Simulation summary

Crystal & Symmetry & System & Method & Remark & Result & measured \\
\hline
silver aluminum selenide (AgAlSe2) & Fdd2, orthorhombic & - & r2SCANh & - & calculated band gap 2.38 eV & AgAlSe2 (chalcopyrite, I-42d): band gap = 2.55 eV \\
PtVHf2 & P4/mmm, tetragonal & (110) surface plane, 9.2 Å thick film & MACE-MPA-0 (machine-learned potential) & - & surface energy 1.68 J/m2 & - \\
BiCsSSe & R3m, rhombohedral & - & DFT (PBEsol) & doubtful & hole mass (harmonic mean over directions) 0.649 m_e & - \\
CuFeO & P4/nmm, tetragonal & two-dimensional crystal, 1L & optB86b-vdW & not the ground state & density of states within about 0.2 eV of the Fermi level 0.790 states/eV per atom; spin polarisation near the Fermi level -53.65 %; largest spin moment on one atom 3.014 μB & - \\